Pd5SiV (P4/mmm), at the lattice parameters of TiPd5Si by r²SCAN+D3(BJ)-ATM -> D(E) averaged from about 0.2 eV below to about 0.2 eV above EF 0.322 states/eV per atom, spin polarization near EF 55.78 %, largest local spin magnetic moment μ_spin 1.753 Bohr magnetons
Al8AsN2P4Sb (Fmm2), +3% strain applied along the [001] axis by DFT (r2SCAN) -> computed smallest direct gap 0.387 eV
C2O4P4Se3 (C2/c) by r²SCAN+D4 -> computed smallest direct gap 0.814 eV
CoGe4Ni2 (C2/m) by DFT (PBEsol) -> computed electronic band gap 0.0 eV